{"compound": "Mg2CdZn2S5", "space_group": "Cm, #8", "method": "r2SCAN+rVV10", "net magnetic moment μ [μ_B/atom]": 0.00}
{"compound": "MgIr2O6", "space_group": "P4_2/mnm, #136", "method": "r²SCAN", "net magnetic moment μ [μ_B/atom]": 0.00}
{"compound": "CsBaBi", "space_group": "Pnma", "method": "r2SCAN+rVV10", "net magnetic moment μ [μ_B/atom]": 0.00}
{"compound": "Dy3Co6Sn5", "space_group": "Immm", "method": "r2SCAN+rVV10", "remark": "4f moments left out", "net magnetic moment μ [μ_B/atom]": 0.00}
{"compound": "CaBeO2", "space_group": "P2_12_12_1, #19", "method": "r²SCAN", "net magnetic moment μ [μ_B/atom]": 0.00}
{"compound": "cubic perovskite barium zirconate", "method": "r2SCAN0", "net magnetic moment μ [μ_B/atom]": 0.00}
{"compound": "CrRhGe", "space_group": "P-62m, #189", "method": "r²SCAN", "net magnetic moment μ [μ_B/atom]": 0.42}
{"compound": "V2O5 (vanadium pentoxide)", "space_group": "Pnma, #62", "method": "r²SCAN", "net magnetic moment μ [μ_B/atom]": 0.00}
{"compound": "Ba6Pd2Ag", "space_group": "P-31m", "method": "r²SCAN", "net magnetic moment μ [μ_B/atom]": 0.00}
{"compound": "ScGa7Al24N32", "space_group": "Cm, #8", "method": "r2SCANh", "net magnetic moment μ [μ_B/atom]": 0.00}
{"compound": "Cu2ZnSnTe3S", "space_group": "Cm, #8", "method": "r2SCAN+rVV10", "net magnetic moment μ [μ_B/atom]": 0.00}
{"compound": "ZrCoZn", "space_group": "Cmcm, #63", "method": "r²SCAN", "remark": "the magnetic order is undecided", "net magnetic moment μ [μ_B/atom]": 0.00}
{"compound": "TiCoGa5", "space_group": "P4/mmm, #123", "method": "r2SCAN+rVV10", "net magnetic moment μ [μ_B/atom]": 0.00}
{"compound": "Cd4ZnS5", "space_group": "I-4, #82", "method": "r2SCAN+rVV10", "net magnetic moment μ [μ_B/atom]": 0.00}
{"compound": "Ta6V7", "space_group": "R-3m, #166", "method": "r²SCAN", "net magnetic moment μ [μ_B/atom]": 0.00}
{"compound": "Pt4Sn5", "space_group": "P6_3/mmc, #194", "method": "r2SCAN+rVV10", "net magnetic moment μ [μ_B/atom]": 0.00}